First-principles data

compound & space group & method & result \\
\hline
Cs2UO2Cl4 & C2/m & r²SCAN & bulk modulus 15 GPa \\
AlLiSn2Yb2 & P-6m2 & r²SCAN & D_calc 7.36 g/cm3; E_coh 3.18 eV atom⁻¹; DOS at EF 0.547 per eV per atom \\